Computed values

trirutile-type Al2TeO6 (start: HSE06) was studied in G0W0 from HSE06 (with r2SCAN's spin-orbit coupling added), where its minimum direct G0W0 band gap with spin-orbit coupling (HSE06 starting point) equals 5.74 eV and its difference between the lowest direct and fundamental band gaps (E_dir − Eg) from G₀W₀ on top of HSE06, including SOC equals 0.00 eV.